Calculated properties

r2SCAN meta-GGA gives an F-decorated O vacancy near the Al$_{2}$O$_{3}$ interface on the As-terminated In$_{0.5}$Ga$_{0.5}$As(001) surface (1.8 Å into the amorphous Al2O3 from interface 1, the upper As-terminated (001) face of In0.5Ga0.5As against Al2O3) (remark: one site in one model; one charge is only metastable; the glass itself may hold the carrier; the same calculation in HSE06 missed its lab check) a transition level above valence band of In0.5Ga0.5As (+1/0) of 0.22 eV, a transition level above valence band of In0.5Ga0.5As (+1/-1) of 0.27 eV and a transition level above valence band of In0.5Ga0.5As (0/-1) of 0.31 eV.

TASK gives an In vacancy near the interface of pseudomorphic In0.5Ga0.5As on InP(001) (0.8 Å into the InP from interface 1, at a site bonded to 2 As + 2 P) (remark: one site in one model; the defect moves or rebonds away from this site; not converged with the cell's size; the same calculation in HSE06 missed its lab check) a transition level above valence band of In0.5Ga0.5As (+1/-2) of 0.32 eV.